First-principles data

Ga2InP2As in Imm2, No. 44; PET-MAD-S 1.6 (machine-learned potential); lowest optical phonon frequency at Γ (imaginary shown as negative) 66.41 cm^-1
PdNiGe2 in Pmn21, (100) surface, 5.3 Å film; DFT (LDA); calculated energy gap 0.00 eV
cubic BAs in F-43m, (110) surface, 11.8 Å film; DFT (LDA); E_vac − E_VBM 5.36 eV
Ge9SnSi2 in Cm, No. 8; DFT-PBEsol; formation energy from the elements 0.05 eV atom⁻¹